Computed values

LuSc3In2F14 (space group Imm2)
functional: r²SCAN
onset of strong absorption (10 per μm): 4.748 eV
reflectance at 589 nm: 7.046 %
refractive index at 589 nm: 1.723
extinction coefficient at 589 nm: 0.000
refractive index at 193 nm: 1.282
extinction coefficient at 193 nm: 0.772